HSE06 predicts that LaY3Si4 (Amm2) (Amm2 ordering, 50% unlike pairs) (remark: doubtful: it includes the strain energy of another functional's geometry) has a total energy with respect to the Amm2 configuration with 39% unlike-atom pairs of -24.17 meV atom⁻¹.